First-principles data

The point defect Mg_i in ferroelectric lithium niobate was studied in r2SCAN with HSE06 band edges (remark: a lower state may be missing; a further charge may be stable), where its lowest stable charge state q equals 0.00 e.
The point defect Si_Zn in zinc telluride (#216) was studied in HSE06 (remark: a charge may not be stable), where its lowest stable charge state q equals -2 e.
The point defect Si_i in B3 aluminum phosphide was studied in DD-RSH-CAM (remark: a lower state may be missing; this method missed its lab check), where its lowest stable charge state q equals 0.00 e.
Within r2SCAN with HSE06 band edges, the point defect Ti_i in alpha-aluminium fluoride (#167) (remark: a lower state may be missing) is found to have a lowest stable charge state q of -2 e.
Within r2SCAN with HSE06 band edges, the point defect P_Zn in sphalerite zinc selenide is found to have a lowest stable charge state q of -1 e.
The point defect Cl_S in 2H-molybdenum disulphide (#194) was studied in DD-RSH-CAM (remark: a charge may not be stable; this method missed its lab check), where its lowest stable charge state q equals -1 e.
Within DD-RSH-CAM, bismuth substituting for aluminum in ordered In0.125Al0.875N (Cm) (ordered compound, not a random alloy, Wyckoff site 2a, 4 × N at d_avg = 1.91 Å) (remark: a charge may not be stable) is found to have a lowest stable charge state q of -2 e.
Within HSE06, the point defect Ir_In in zinc-blende indium arsenide (remark: this method missed its lab check) is found to have a lowest stable charge state q of 0.00 e.